Task: estimate the ωB97M-V/SMD//B3LYP-D4 result for the intermediate in the aqueous cleavage of the Si-Si bond of SiH(SiH3)2-SiH3 (a cluster model of silicon) by HO2⁻ (keeping its O-O bond) (3 further explicit waters, etchant at 1 mol/L, associative path; at this point: adduct).
Answer: Si-Si Wiberg bond order (bond to the leaving group) 0.97, intrinsic atomic orbital charge on the central Si 0.20 e, intrinsic atomic orbital charge on the leaving Si 0.38 e and Si-O Wiberg bond order (new bond) 0.29

Q: What does ωB97M-V/SMD//B3LYP-D4 give for the intermediate in the aqueous oxidation of the Si-Si bond of SiF3-Si(SiH3)3 (a cluster model of silicon) by H2O2 (3 further explicit waters, etchant at 1 mol/L, multistep oxidation; at this point: adduct)?
A: The Si-Si Wiberg bond order (bond to the leaving group) is 0.83, the intrinsic atomic orbital charge on the central Si is 1.69 e, the intrinsic atomic orbital charge on the leaving Si is -0.28 e and the Si-O Wiberg bond order (new bond) is 0.52.